DFT results

Formula	Symmetry	System	Theory	Remark	Result	measured
AuTh	Cmcm	-	LAK	-	mean atomic volume 27.5 Å³ per atom	-
K2GeBr6	P4/mnc	-	PET-MAD-S 1.6 (machine-learned potential)	without LO-TO splitting	highest Γ-point phonon frequency 221 cm-1	-
MnSe2	Pa-3	+3% biaxial strain in the (001) plane	LDA	not the ground state	average DOS within approximately ±0.4 eV of the Fermi level 0.916 states/eV per atom; electron spin polarization in an energy window around EF -75.42 %; highest spin magnetic moment among all atomic sites 1.294 Bohr magnetons	unstrained MnSe2 (cubic, Pa-3): ordered moment = 5 μB (for Mn, 4.2 K)
TaAlO₄	Cmc2₁	+1.5% equibiaxial strain in (001)	PBEsol	-	a-axis length 3.679 Å; b-axis length 16.19 Å; c-axis lattice parameter 4.845 Å; crystallographic density Dx 6.261 g/cc; average nearest-neighbor distance ⟨dNN⟩ 1.847 Å; smallest first-neighbour distance of aluminum 1.809 Å	unstrained TaAlO4 (alumotantite, Pbcn): density = 7.47 g/cm³